{"compound": "bare Ru(0001) surface", "system": "reaction Hf(NMe2)4 → C8H23HfN4* + H* (by C-H scission; Hf(NMe2)4 = tetrakis(dimethylamido)hafnium) at a full inhibitor layer of pyridine (bound by pyridine → pyridine*; 2.5 per nm²), A = 1.57 nm², P = 10 Pa", "method": "transition-state theory on rev-vdW-DF2//r²SCAN+rVV10", "remark": "not checked against measurements; an unconfirmed saddle; assumes that the H is carried off; the inhibitors move aside, over an unknown barrier; with estimated vibrations", "log10 of the net rate per site in s⁻¹ at 150 °C, ignoring competing reactions": -9.7, "log10 of the net rate per site in s⁻¹ at 250 °C, ignoring competing reactions": -9.1, "log10 of the net rate per site in s⁻¹ at 350 °C, ignoring competing reactions": -8.7}
{"compound": "clean TiN(100) surface", "system": "reaction [C4H9O3P]H* + MoOCl4 → [C4H9O3P]MoOCl3* + HCl at a full inhibitor layer of butylphosphonic acid (bound by BuPO3H2 → PC4H10O3* + ½ H2; 5.6 per nm²), less one molecule per cell,, A = 1.78 nm², P = 10 Pa", "method": "transition-state theory on r²SCAN+rVV10", "remark": "not checked against measurements; each molecule is taken to wait as the bound ion; the adsorbed precursor is ionized, so this holds only at about one per cell; with estimated vibrations", "log10 of the net rate per site in s⁻¹ at 250 °C, ignoring competing reactions": 1.7, "log10 of the net rate per site in s⁻¹ at 400 °C, ignoring competing reactions": 3.6, "log10 of the net rate per site in s⁻¹ at 550 °C, ignoring competing reactions": 3.5}
{"compound": "bare Cu(111) surface", "system": "reaction CoCp2 → C10H9Co* + H* (by C-H scission; CoCp2 = bis(cyclopentadienyl)cobalt) at a full inhibitor layer of aniline (bound by aniline → C6H6N* + ½ H2; 5.4 per nm²), A = 1.48 nm², P = 10 Pa", "method": "transition-state theory on r²SCAN+rVV10", "remark": "not checked against measurements; a structure isn't fully relaxed; a surface atom is drawn up, over an unknown barrier; from a constrained structure, not a true saddle; the final products' energy is unknown; with estimated vibrations", "log10 of the net rate per site in s⁻¹ at 150 °C, ignoring competing reactions": -30.2, "log10 of the net rate per site in s⁻¹ at 250 °C, ignoring competing reactions": -24.6, "log10 of the net rate per site in s⁻¹ at 350 °C, ignoring competing reactions": -20.9}
{"compound": "amorphous Si3N4 with 4.3 NH2 and 4.3 NH per nm²", "system": "reaction [C2H3O2]* + Mo(NMe2)4 → NMe2* + [C2H3O2]Mo(NMe2)3 (Mo(NMe2)4 = tetrakis(dimethylamido)molybdenum) at a full inhibitor layer of acetic acid (bound by AcOH + NH2* → C2H3O2* + NH3; 4.3 per nm²), less one molecule per cell,, 1.16 nm² cell, gas at 10 Pa", "method": "transition-state theory on HSE06-D3(BJ)//r²SCAN+rVV10", "remark": "not checked against measurements; an unconfirmed saddle; its edge-sharing tetrahedra may be unusually reactive; one patch of a glass that a learned potential made; the slab has a lower form; with estimated vibrations", "log10 of the net rate per site in s⁻¹ at 150 °C, ignoring competing reactions": -26.8, "log10 of the net rate per site in s⁻¹ at 250 °C, ignoring competing reactions": -22.6, "log10 of the net rate per site in s⁻¹ at 350 °C, ignoring competing reactions": -19.8}
{"compound": "bare W(110) surface", "system": "reaction AlMe2(OiPr) → AlC4H10O* + CH3* (AlMe2(OiPr) = isopropoxodimethylaluminium) at a full inhibitor layer of bis(dimethylamino)dimethylsilane (bound by SiMe2(NMe2)2 → SiC4H12N* + C2H6N*; 1.3 per nm²), A = 1.48 nm², P = 10 Pa", "method": "transition-state theory on r²SCAN+rVV10", "remark": "not checked against measurements; from a constrained structure, not a true saddle; the product can fall back, so it assumes a further step that takes 1 s; the top may be a constrained point on the way into the layer; with estimated vibrations", "log10 of the net rate per site in s⁻¹ at 150 °C, ignoring competing reactions": -3.7, "log10 of the net rate per site in s⁻¹ at 250 °C, ignoring competing reactions": -4.2, "log10 of the net rate per site in s⁻¹ at 350 °C, ignoring competing reactions": -5.9}
{"compound": "α-cristobalite SiO2(101) with 4.9 single silanols per nm²", "system": "reaction O-H* + MoO2Cl2 → O-MoO2Cl* + HCl at a full inhibitor layer of (dimethylamino)trimethylsilane (bound by SiMe3(NMe2) + H* → SiC3H9* + C2H7N; 2.5 per nm²), less one molecule per cell,, 1.63 nm² cell, gas at 10 Pa", "method": "transition-state theory on optB88-vdW//r²SCAN+rVV10", "remark": "not checked against measurements; with estimated vibrations", "log10 of the net rate per site in s⁻¹ at 250 °C, ignoring competing reactions": -0.8, "log10 of the net rate per site in s⁻¹ at 400 °C, ignoring competing reactions": -0.9, "log10 of the net rate per site in s⁻¹ at 550 °C, ignoring competing reactions": -0.9}
{"compound": "hydroxylated monoclinic ZrO2(-111), with 4.5 bridging OH per nm², carrying the product of O-H* + RuO4 → O-RuO3(OH)*", "system": "reaction RuO3(OH)* + H2 → RuHO3* + H2O, A = 1.33 nm², P = 10 Pa", "method": "transition-state theory on rev-vdW-DF2//r²SCAN+rVV10", "remark": "not checked against measurements; with estimated vibrations", "log10 of the net rate per site in s⁻¹ at 150 °C, ignoring competing reactions": -9.5, "log10 of the net rate per site in s⁻¹ at 250 °C, ignoring competing reactions": -7.1, "log10 of the net rate per site in s⁻¹ at 350 °C, ignoring competing reactions": -5.5, "log10 of the net rate per site in s⁻¹ at 450 °C, ignoring competing reactions": -4.4}
{"compound": "non-crystalline Al2O3 with 7.2 surface OH groups per square nanometer", "system": "reaction OH* + Hhfac → hfac* + H2O (Hhfac = hexafluoroacetylacetone (enol)), A = 1.11 nm², P = 10 Pa", "method": "transition-state theory on r²SCAN+rVV10", "remark": "this method missed its lab check on sticking probabilities; no saddle was found; one patch of a glass that a learned potential made; the slab has a lower form; with estimated vibrations", "log10 of the net rate per site in s⁻¹ at 150 °C, ignoring competing reactions": 2.5, "log10 of the net rate per site in s⁻¹ at 250 °C, ignoring competing reactions": 2.2, "log10 of the net rate per site in s⁻¹ at 350 °C, ignoring competing reactions": 2.1, "log10 of the net rate per site in s⁻¹ at 450 °C, ignoring competing reactions": 2.0}
{"compound": "bare Mo(110) surface", "system": "reaction Hf(NMe2)4 → C8H23HfN4* + H* (by C-H scission; Hf(NMe2)4 = tetrakis(dimethylamido)hafnium) at a full inhibitor layer of acetylacetone (enol) (bound by Hacac → C5H7O2* + ½ H2; 3.3 per nm²), A = 1.54 nm², P = 10 Pa", "method": "transition-state theory on r²SCAN+rVV10", "remark": "not checked against measurements; a product has no bond to the surface, and might desorb; assumes that the H is carried off; with estimated vibrations", "log10 of the net rate per site in s⁻¹ at 150 °C, ignoring competing reactions": -23.4, "log10 of the net rate per site in s⁻¹ at 250 °C, ignoring competing reactions": -20.1, "log10 of the net rate per site in s⁻¹ at 350 °C, ignoring competing reactions": -17.8}
{"compound": "bare C54 TiSi2(001) surface", "system": "reaction [C4H9S]* + HfCl4 → Cl* + [C4H9S]HfCl3 at a full inhibitor layer of butanethiol (bound by BuSH → C4H9S* + H*; 5.1 per nm²), less one molecule per cell,, A = 1.57 nm², P = 10 Pa", "method": "transition-state theory on r²SCAN+rVV10", "remark": "not checked against measurements; from a constrained structure, not a true saddle; the products lie above the transition state; the separated products may be too high; the slab has a lower form; the top may be a constrained point on the way into the layer; with estimated vibrations", "log10 of the net rate per site in s⁻¹ at 150 °C, ignoring competing reactions": -7.4, "log10 of the net rate per site in s⁻¹ at 250 °C, ignoring competing reactions": -4.8, "log10 of the net rate per site in s⁻¹ at 350 °C, ignoring competing reactions": -3.0}
{"compound": "H-capped silicon (100)-(2×1) surface, one H on each atom of the dimers", "system": "reaction Si-H* + aniline → Si-NHPh* + H2, A = 1.18 nm², P = 10 Pa", "method": "transition-state theory on optB88-vdW//r²SCAN+rVV10", "remark": "r2SCAN+rVV10 missed its lab check on sticking probabilities; a lower path may exist; with estimated vibrations", "log10 of the net rate per site in s⁻¹ at 150 °C, ignoring competing reactions": -15.8, "log10 of the net rate per site in s⁻¹ at 250 °C, ignoring competing reactions": -13.0, "log10 of the net rate per site in s⁻¹ at 350 °C, ignoring competing reactions": -11.0, "log10 of the net rate per site in s⁻¹ at 450 °C, ignoring competing reactions": -9.6}
{"compound": "bare Co(0001)", "system": "reaction HfCp(OMe)3 → Hf(C5H5)(OMe)2* + OMe* (HfCp(OMe)3 = (cyclopentadienyl)trimethoxohafnium), 0.84 nm² cell, gas at 10 Pa", "method": "transition-state theory on rev-vdW-DF2//r²SCAN+rVV10", "remark": "this method missed its lab check on sticking probabilities; crowded by its periodic images; the product can fall back, so it assumes a further step that takes 1 s", "log10 of the net rate per site in s⁻¹ at 150 °C, ignoring competing reactions": -0.6, "log10 of the net rate per site in s⁻¹ at 250 °C, ignoring competing reactions": -3.5, "log10 of the net rate per site in s⁻¹ at 350 °C, ignoring competing reactions": -5.7, "log10 of the net rate per site in s⁻¹ at 450 °C, ignoring competing reactions": -7.3}